DFT results

Task: estimate the r2SCAN ΔSCF on r2SCAN+rVV10 geometries result for a surface Ni atom (bonded to 4 Si, and to S of the adsorbate; 0.3 Å above the adsorbate-free surface's top heavy atom) beside intact adsorbed BuSH on bare NiSi(010), in the setting Pnma, whose b is the shortest axis (coverage 0.89 per nm²) (remark: its lab check passed, but had no case like this; the thin slab distorts; the surface is metastable, as it has a lower form; at best metastable, as a reacted form is lower).
Answer: Ni 2p3/2 BE shift from the substrate signal -0.65 eV, Ni 2p3/2 initial-state shift vs. the substrate line -0.61 eV and final-state term of ΔE_B(Ni 2p3/2) relative to the substrate peak -0.04 eV

Q: What does PBEsol give for the band of the O-H stretch of weakly hydrogen-bonded OH bonded to Si (one mode per cell) at the reacting site before the step O-Ru(EtCp)* + N2H4 → O-Ru(NHNH2)* + EtCpH (earlier: Ru(EtCp)(dmpd) binds at O-H and loses dmpd as Hdmpd; dmpd = 2,4-dimethylpentadienyl) on SiO2(101) (α-cristobalite, 4.9 single silanols/nm²) (cell covering 1.6 square nanometres) (remark: such values missed their lab check in r2SCAN+rVV10; another conformer than in r2SCAN+rVV10)?
A: The ν̃_harm is 3474 cm^-1.

Task: estimate the transition-state theory on rev-vdW-DF2//r2SCAN+rVV10 result for the reaction SiH3(NiPr2) → SiH3* + NiPr2* (dissociative adsorption) on O-precovered Mo(110) (0.5 ML, 3-fold hollows, 2×1 overlayer) (cell cross-section 1.12 nm² parallel to the surface) (remark: r2SCAN+rVV10 missed its lab check on barriers; a barrierless path may exist; a lower path may exist).
Answer: log10[k(100 °C)/s⁻¹], starting from the adsorbed state -3.8, log10[k(200 °C)/s⁻¹], starting from the adsorbed state -0.3, log10[k(300 °C)/s⁻¹], starting from the adsorbed state 2.0 and log10[k(400 °C)/s⁻¹], starting from the adsorbed state 3.6

Q: What does rev-vdW-DF2 give for HCOOH on the Ru(0001) surface at a p-cymene precoverage of 0.6 molecules nm⁻² (1.59 nm² cell, cymene: p-cymene) (remark: this method missed its lab check on clean surfaces)?
A: The binding energy to the surface (negative if bound) is -0.79 eV.

Q: What does HSE06 give for the N-N pair (N_O–N_O) in bixbyite yttrium oxide (lowest formation energy configuration for each q) (remark: depends on the cell's size; not checked against measurements)?
A: The algebraically smallest eigenvalue of P_ij, the elastic dipole tensor, in the +4 charge state with E_F at the valence-band edge (positive if the crystal expands) is 7.8 eV, the intermediate principal value of the elastic dipole tensor (positive = expansive) for charge state +4, Fermi level at the VBM is 16.0 eV and the elastic dipole tensor, max. principal value (q = +4, E_F at VBM, > 0 for expansion) is 20.1 eV.

Q: What does HSE06 give for the oxygen vacancy with added hydrogen near the interface between Si4O5N2 and (001) silicon (0.6 Å from interface 2 on the Si side) (remark: one site in one model; shallow levels aren't counted; a nearby site is lower; a lower state of another sort isn't counted)?
A: The ground-state charge state in the p-type limit (E_F at the Si VBM) is 1 e and the charge state of lowest formation energy at the Si conduction band minimum is -1 e.

Q: What does B2GP-PLYP-D3(BJ)//ωB97X-D3(BJ) give for the EI fragmentation channel e⁻ + Sb(t-C4H9)Cl2 → SbCl2⁺ + t-C4H9 + 2 e⁻ in the gas phase (remark: not checked against measurements)?
A: The thermodynamic energy threshold E_thr at 0 K is 10.55 eV.

Task: estimate the HSE06 result for an O vacancy with added H and F near the interface of amorphous HfO2 on amorphous SiO2 (a-HfO2 side of interface 1, d = 0.3 Å) (remark: one site in one model).
Answer: net spin polarization N↑ − N↓ in charge state 0 0.00 Bohr magnetons

Task: estimate the HSE06 ΔSCF on r2SCAN+rVV10 geometries result for a C atom (in C6H16HfN2; bonded to 3 H and N; one of 2 alike) of the adsorbed product of the step O-H* + O-Hf(NEtMe)3* → (O)2Hf(NEtMe)2* + HNEtMe (earlier: Hf(NEtMe)4 binds at O-H and loses NEtMe as HNEtMe) on hydroxylated monoclinic ZrO2(-111) surface (4.5 bridging OH/nm²) (0.75 nm⁻² coverage) (remark: not checked against measurements; the product may have lower forms).
Answer: core-level shift of C 1s, referenced to C bonded to 3 H and N in isolated Hf(NEtMe)4, mean of 4 such atoms -0.82 eV

Task: estimate the ωB97M-V/SMD//B3LYP-D4 result for HF-induced splitting of InF2(H2O)-OIn(OH)2(H2O) (In2O3 model cluster) at its In–O bond under aqueous conditions (3 additional explicit H₂O, etchant at 1 mol L⁻¹, path starting with binding of the new group at the metal center) (remark: this method missed its lab check; includes the metal's uptake of water; the metal may hold too few waters; forms with a further bridge, which can be much lower, were left out).
Answer: electronic complexation energy (reactant complex minus separated reactants) -170.4 kJ/mol and electronic energy of TS1 (In–F bond formation) relative to the isolated reactants -138.0 kJ/mol

Q: What does HSE06 on r2SCAN geometries give for an O atom (bonded to 3 Ga; 3.27 Å from the defect) at interstitial H (charge -1; as a hydroxyl; nearest metals Ga at 2.4 Å, Ga at 2.4 Å, Ga at 2.5 Å, In at 2.6 Å and Ga at 2.8 Å) in amorphous 1:4:1 indium-gallium-zinc oxide (remark: such values missed their lab check; a learned potential made the glass; metals trap two of the electrons, and in HSE06 such forms are almost never as stable as charge +1; includes a lasting rearrangement of the glass)?
A: The ¹⁷O quadrupolar coupling constant C_Q is 6.62 MHz.

Task: estimate the ωB97X-D3(BJ) result for the product complex of the gas-phase protolysis ScCp2Cl + HI → ScCpClI + CpH (singlet).
Answer: H–C distance (bond formed in the reaction) 1.10 Å and Mayer bond order for the hydrogen–carbon bond established in the course of the reaction 0.90

Task: estimate the r2SCAN result for a substrate-free layer, 1.69 nm thick, parallel to the (111) plane of hafnium nitride in No. 225 (13 atomic layers, Hf-terminated on both sides, T = 300 K, transport along [10-1], projected onto atomic spheres) (remark: magnetic here, unlike the bulk, perhaps spuriously; functionals differ widely on its moments).
Answer: proportion of the total ballistic conductance G_bal in atomic plane 7 from the top (a plane of hafnium) 12.6 %

Q: What does HSE06+D3(BJ) give for interstitial H near the interface of amorphous Al2O3 on SnO(001) (0.0 Å into the SnO from interface 1, bonded to 1 O at charge +1, bonded to 1 Sn at charge -1) (remark: one site in one model; one charge is only metastable; includes a wider rearrangement of the stack; this method missed its lab check; includes rebonding)?
A: The configuration-coordinate difference ΔQ between the +1 and -1 charge states is 14.6 amu^½ Å.

Q: What does rev-vdW-DF2 give for the reaction Si2H6* + Cl* → SiH3SiH2* + HCl* on Ni-terminated δ-Ni2Si(100) (axes b < a < c) precovered with 5.7 Cl per nm² (1.05 nm² of surface per periodic cell) (remark: this method missed its lab check on clean surfaces' barriers; an adsorbed state may be short-lived; the layer rearranges into a higher form than its reference, and a lower one may exist; an adsorbate has partly split)?
A: The E_a,rev (from separately adsorbed products) is 1.55 eV.

Task: estimate the DD-PBE0 on HSE06 geometries result for the O-Zr pair (O_i–Zr_Hf) in monoclinic hafnium oxide in No. 14 (charge -1, spin 1/2, about C1 symmetry, nucleus: Hf with 7 O at 2.05 to 2.24 Å, 3.18 Å from the atom with the most spin) (remark: this charge is never the stable one; the isotropic part lacks core polarization).
Answer: isotropic hyperfine coupling constant of ¹⁷⁷Hf -10.5 MHz and ¹⁷⁷Hf dipolar HFC A_dip (A∥ = A_iso + 2A_dip) -0.38 MHz